an extra S atom in amorphous TiSi (in one cell, at the highest saddle of the easiest endless path, with nearby atoms Si 2.20, Ti 2.25, Ti 2.32, Ti 2.33 Å away, without zero-point energy) was studied in r²SCAN (remark: not checked against measurements; a site's energy may be too low, if the glass itself settled; a most stable site has a host atom moved to another place, and a lower one may have been missed; one hop may have a higher saddle; an unconverged hop may be higher; for H in metallic glasses such barriers are mostly above the measured ones; a learned potential made the glass), where its activation energy of diffusion equals 2.88 eV.
interstitial H near the interface of SiO2 on the polar faces of Al0.25Ga0.75N (3.4 Å into the Al0.25Ga0.75N from interface 1, the metal face, (0001), of Al0.25Ga0.75N against SiO2, bonded to 1 N at charge +1, bonded to 2 Al + 1 Ga at charge -1) was studied in HSE (remark: one site in one model; the H stays a proton, with its electrons on the stack's own atoms; its depth differs with its charge; this method missed its lab check), where its effective correlation energy U (charge 0) equals -1.43 eV.
Within r2SCAN+rVV10, single-layer CuBiP2S6 with the CuInP2S6 structure (in a form with no polar shift, on the polar form's lattice) (remark: not checked against measurements) is found to have an energy relative to the polar form of 249.23 meV per 10-atom cell.
S_O–S_O in wurtzite ZnO [P6_3mc] (in its lowest form at each charge) was studied in DD-r2SCAN (remark: not checked against measurements), where its relaxation volume (charge +2, Fermi level at the valence band top) equals 28.5 Å³, its relaxation volume (charge +2, Fermi level at the conduction band bottom) equals 33.4 Å³, its slope of the formation energy with tensile biaxial strain in the (001) plane (charge +2, Fermi level at the valence band top) equals -206 meV/%, its slope of the formation energy with tensile strain under uniaxial stress along [100] (charge +2, Fermi level at the valence band top, minimum over orientations) equals -97 meV/% and its slope of the formation energy with tensile strain under uniaxial stress along [100] (charge +2, Fermi level at the valence band top, maximum over orientations) equals 25 meV/%.
Within HSE, an O vacancy near the interface of orthorhombic Hf0.5Zr0.5O2(100) on amorphous SiO2 (0.6 Å into the amorphous SiO2 from interface 1, total charge +2, reaction: H in the O vacancy + H on a nearby anion → the vacancy + H2) (remark: one path at one site in one model; the climb out of an intermediate well exceeds this barrier; more than one step, with one saddle converged; the products have a lower arrangement; not checked against measurements) is found to have a reverse barrier of 0.53 eV.
Within r2SCAN ΔSCF on r2SCAN+rVV10 geometries, an N atom (in C6H18N3Sn; bonded to 2 C and Sn) of reacted Sn(NMe2)4 (split into C6H18N3Sn (on Ge) and C2H6N (on Ge)) on bare Ge(100) p(2×2) surface with tilted dimers (coverage 0.78 per nm²) (remark: its lab check passed, but had no case like this; other products may be lower) is found to have a core-level N 1s binding energy (from the vacuum level of the adsorbate-free surface, calibrated to one measured line) of 402.63 eV.
Within GGA-PBEsol, a Ni adatom on Rh(110) is found to have an energy change on exchange with a surface atom of 0.290 eV.
Within r²SCAN, a Ga atom (bonded to 5 O; 3.85 Å from the defect) at an O vacancy (charge +2; the missing O was bonded to 3 Ga; nearest metals Ga at 2.4 Å, Ga at 2.5 Å, Ga at 2.7 Å, Ga at 3.1 Å and Ga at 3.7 Å) in amorphous Ga2O3 (a-Ga2O3) (remark: such values missed their lab check; a learned potential made the glass; includes a lasting rearrangement of the glass) is found to have a quadrupole coupling C_Q of ⁷¹Ga of 10.6 MHz and a field-gradient asymmetry η of 0.46.
Within r²SCAN, an O atom (bonded to 4 In; 3.12 Å from the defect) at an O vacancy holding two H (charge 0; as two H on metals; the missing O was bonded to 4 In; nearest metals In at 2.1 Å, In at 2.2 Å, In at 2.5 Å, In at 2.5 Å and Ga at 3.6 Å) in a-In–Ga–Zn–O with cation ratio In:Ga:Zn = 3:1:2 (remark: not checked against measurements; a learned potential made the glass; with the core hole its sign may differ) is found to have an initial-state O 1s binding-energy shift (relative to its element's mean in the defect-free film) of 0.34 eV and an initial-state O 1s binding-energy shift (relative to the same atom without the defect) of -0.06 eV.
A surface Mo atom (bonded to 10 Mo, and to I of the adsorbate; level with the adsorbate-free surface's top heavy atom; one of 9 alike) beside reacted SiI4 (split into Si (on Mo) and 4 × I (on Mo)) on Mo(110) (clean surface) (coverage 0.89 per nm²) was studied in PBEsol ΔSCF on r2SCAN+rVV10 geometries (remark: its lab check passed, but had no case like this; other products may be lower), where its core-level Mo 3d5/2 binding energy (from the Fermi level, calibrated to one measured line) equals 227.71 eV and its core-level Mo 3d5/2 binding-energy shift (relative to the substrate's own line) equals -0.18 eV.
An O atom (bonded to 2 Ga and 1 Zn at 1.83 to 1.90 Å) (the lower in coupling of 2 such) in amorphous Ga-Zn-O with Ga:Zn = 1:1 (defect-free, quenched sample 8) was studied in HSE06 on r2SCAN geometries (remark: such values missed their lab check; a learned potential made the glass; the sign means little, as η is near 1), where its quadrupole coupling C_Q of ¹⁷O equals -3.64 MHz.
Mn_Ga–Ca_Ga in hexagonal GaN (charge +1, spin 1, about Cs symmetry, nucleus: Mn with 4 N at 1.73 to 1.83 Å, part of the defect and with the most spin) was studied in DD-PBE0 on HSE06 geometries (remark: not checked against measurements), where its quadrupole coupling eQVzz/h of ⁵⁵Mn equals 16.4 MHz.
Within rev-vdW-DF2, CH2C(O)O adsorbed on Ir(100) is found to have a net Bader charge on the adsorbate of -0.73 e, a work function change on adsorption (one adsorbate per 1.19 nm²) of -0.26 eV and a highest harmonic wavenumber of the adsorbate of 3100 cm-1.
Within HSE, the point defect Rh_Zr in monoclinic ZrO2 [P2_1/c] (charge +1, spin 1, about C1 symmetry, nucleus: Zr with 7 O at 2.03 to 2.32 Å, 3.45 Å from the atom with the most spin) (remark: hardly checked against measurements for such a metal; the isotropic part is numerically unsure by about 3 MHz; the isotropic part lacks core polarization) is found to have an isotropic ⁹¹Zr hyperfine coupling a of -3.87 MHz.
NH3-assisted hydrolysis of the Si–N bond in the silicon nitride cluster model Si(NH2)2(OH)-NH2 in aqueous solution (3 further explicit waters, etchant at 1 mol/L, direct path with no adduct) was studied in r2SCAN-D4/SMD//B3LYP-D4 (remark: this method missed its lab check; ωB97M-V's Si-N barriers are far below those from measured etch rates), where its Gibbs energy barrier at 25 °C (largest rise from the reactants or any minimum reached first) equals 48.5 kJ/mol and its log10 of the Eyring rate per bond in s⁻¹ (25 °C, 1 mol/L of etchant) equals 4.3.
Within GGA-PBEsol, a free-standing 0.83 nm diameter [111] nanowire of cubic Co [Fm-3m] (31 atoms per repeat) is found to have a mean change in bond length on relaxing from the ideal cut of -2.0 % and a largest distance between nuclei across the wire of 7.2 Å.
N trapped at a vacancy of C in hexagonal Ta2AlC [P6_3/mmc] (N next to 6 Ta, including the vacancy's formation, N taken from N2 gas, removed C referred to the pure element) was studied in r²SCAN (remark: not checked against measurements), where its solution energy (without zero-point energy) equals -0.38 eV and its solution energy (with zero-point energy) equals -0.36 eV.
Within r2SCAN+rVV10, the band of the umbrella of CH3 bonded to Si (2 modes per cell) at the reacting site after the step SiMe3(NMe2) → SiMe3* + NMe2* on bare MgO(100) (1.4 nm² cell) (remark: such values missed their lab check in r2SCAN+rVV10; the product may have lower forms) is found to have a harmonic wavenumber (intensity-weighted mean) of 1271 cm-1 and a harmonic wavenumber with D in place of H of 995 cm-1.
Si–N bond rupture upon H3PO4 attack on the silicon nitride model compound Si(NH2)3-NH2 in aqueous media (6 further explicit waters, etchant at 1 mol/L, associative path) was studied in ωB97M-V/SMD//B3LYP-D4 (remark: this method missed its lab check; the change with temperature is unreliable; ωB97M-V's Si-N barriers are far below those from measured etch rates), where its Gibbs energy barrier at 80 °C (largest rise from the reactants or any minimum reached first) equals 38.9 kJ/mol, its log10 of the Eyring rate per bond in s⁻¹ (80 °C, 1 mol/L of etchant) equals 7.1, its Gibbs energy barrier at 160 °C (largest rise from the reactants or any minimum reached first) equals 36.3 kJ/mol and its log10 of the Eyring rate per bond in s⁻¹ (160 °C, 1 mol/L of etchant) equals 8.6.
Within harmonic transition-state theory on r2SCAN+rVV10//rev-vdW-DF2, the reaction SiH2I2* → SiH2I* + I* on Si-terminated IrSi(011) (axes b < a < c) precovered with 4.4 PF3 per nm² (1.57 nm² cell) (remark: the same calculation in rev-vdW-DF2 missed its lab check on clean surfaces' barriers; an adsorbed state may be short-lived) is found to have a log10 of the backward rate constant in s⁻¹ (300 °C, per site at unit coverages) of -2.4.
Within r2SCAN+rVV10 with HSE06 band edges, vanadium (V, which isn't a vacancy) on Al's site in Al2SbAs [P-4m2] (an ordered alloy, in the growth that favours it most, with chemical potentials relative to the elements of -0.44 eV for V and -0.3 eV for Al) (remark: not checked against measurements) is found to have a formation energy with Fermi level at valence band top (charge +2) of 1.96 eV, a formation energy with Fermi level at valence band top (charge 0) of 1.30 eV, a formation energy with Fermi level at valence band top (charge -1) of 2.48 eV and a formation energy with Fermi level in mid gap of 1.30 eV.
Zn on Sn's site in rutile SnO2 [P42/mnm] (net spin 2 μB at charge 0 and 1 μB at charge -1) was studied in HISS (remark: the same atoms are lower as another defect; such values missed their lab check), where its vertical emission energy if radiative (electron capture at charge 0) equals 0.91 eV, its vertical photoionization energy (electron release from charge -1) equals 3.75 eV, its vertical emission energy if radiative (hole capture at charge -1) equals 0.30 eV and its vertical photoionization energy (hole release from charge 0) equals 3.14 eV.
Within r²SCAN, substitutional Mn on an W site at the coincidence interface between tetragonal WSi2(110) and Si-terminated cubic 3C-SiC(111) (substituting on the most compressed W site, one solute atom per 0.71 nm², matched at 4:9 surface cells, rotated by 0.2°, SiC strained by -1.7% and -2.5%) (remark: not checked against measurements; an idealized interface, with no sites tried inside the SiC) is found to have a segregation energy from a substitutional site in bulk WSi2 (negative if bound) of -1.08 eV.
Within harmonic transition-state theory on RPBE//rev-vdW-DF2, the reaction Al(N(CH3)2)2* + ZrCl4* → Al(N(CH3)2)2Cl* + ZrCl3* on Al-terminated D023-ZrAl3(110) is found to have a log10 of the forward rate constant in s⁻¹ (200 °C, per site at unit coverages) of 1.3, a log10 of the forward rate constant in s⁻¹ (300 °C, per site at unit coverages) of 3.1, a log10 of the forward rate constant in s⁻¹ (400 °C, per site at unit coverages) of 4.4 and a log10 of the backward rate constant in s⁻¹ (300 °C, per site at unit coverages) of 7.2.
The point defect Hg_Ti in antiferrodistortive SrTiO3 (net spin 1 μB at charge -1 and 0 μB at charge -2) was studied in DD-r2SCAN (remark: one charge is never the lowest (negative U); depends on the cell's size; may include a distortion of the host itself), where its mass-weighted displacement ΔQ between the charge states (-1/-2) equals 3.67 amu^½ Å and its largest displacement of an atom between the charge states (-1/-2) equals 0.35 Å.
The band of the in-plane vibration of H bonded to three W (mixed with the up-and-down vibration of H bonded to three W; the higher in wavenumber of 2 such; one mode per cell) at the reacting site after the step aniline → NHPh* + H* (aniline dissociates at a bond to H) on bare W(110) (1.1 nm² cell) was studied in r2SCAN+rVV10 (remark: not checked against measurements; the product may have lower forms), where its infrared intensity (per cell, field normal to the surface) equals 0.0 km/mol.
The band of the Si-O stretch of O bonded to Hf and Si (mixed with the bend of OH bonded to Hf and Si; the higher in wavenumber of 2 such; one mode per cell) at the reacting site after the step O-H* + O-Hf(OH)3* → (O)2Hf(OH)2* + H2O (earlier: HfCl4 binds at O-H and loses Cl as HCl, then H2O replaces the grafted group's Cl with OH, releasing HCl (three times)) on amorphous SiO2 with 4.1 OH per nm² (1.5 nm² cell) was studied in rev-vdW-DF2 (remark: one small patch, and a learned potential made the glass; the product may have lower forms), where its mean length of the stretching bonds equals 1.614 Å.
Sn-on-Zn substitutional defect near the amorphous Al2O3/amorphous InGaZn4O7 heterointerface (0.3 Å into the amorphous Al2O3 from interface 2, at a site bonded to 3 O) was studied in HSE (remark: one site in one model; a metastable level; this method missed its lab check; includes rebonding), where its vertical level above valence band of amorphous InGaZn4O7 (charge +1 to +2) equals 0.36 eV, its relaxation energy after the vertical transition (charge +1 to +2) equals 1.73 eV and its mass-weighted displacement ΔQ between the charge states (+2/+1) equals 9.7 amu^½ Å.
Within HSE, the point defect Ti_Zn in cubic ZnS (net spin 0 μB at charge +2 and 1 μB at charge +1) is found to have a mass-weighted displacement ΔQ between the charge states (+2/+1) of 1.95 amu^½ Å and a largest displacement of an atom between the charge states (+2/+1) of 0.09 Å.
Within RPBE//rev-vdW-DF2, the reaction Ti(N(CH3)2)3Cp(g) + SiCl4(g) + 8 H2(g) → TiSi(s) + 3 HCN(g) + 8 CH4(g) + 4 HCl(g) (remark: this method missed its lab check, putting depositions too far uphill) is found to have an electronic reaction energy of -0.96 eV, a reaction free energy with each gas at 1 bar (200 °C) of -4.71 eV, a reaction free energy with each gas at 1 bar (300 °C) of -5.57 eV and a reaction free energy with each gas at 1 bar (400 °C) of -6.40 eV.
Within harmonic transition-state theory on r2SCAN+rVV10//rev-vdW-DF2, the decomposition of adsorbed Ru(acac)3 to adsorbed Ru(acac)2 and adsorbed acetylacetonate on the ruthenium (10-15) surface precovered with 10.6 boron atoms per square nanometer (1.69 nm² cell, acac: acetylacetonate) (remark: the same calculation in rev-vdW-DF2 missed its lab check on clean surfaces' barriers; the surface itself rearranges; the search may have missed a lower arrangement of the layer; DFT didn't follow the whole path; may be too fast, as any rise to the separated fragments isn't counted) is found to have a log10 of the reaction probability per collision from the gas (300 °C) of 0.0.
Within HSE, a Si atom (bonded to 3 Si at 2.41 to 2.52 Å; 1.8 Å from the defect's centre; 8.4 Å into the Si from the interface) at a Si vacancy (charge -1; spin moment 1 μB; 7.6 Å into the Si from the interface) in a stack of SiO2 on Si(001) under 1.5% biaxial tensile strain (remark: one small model of the interface) is found to have an intrinsic-atomic-orbital (IAO) charge of Si (ground state) of 0.06 e.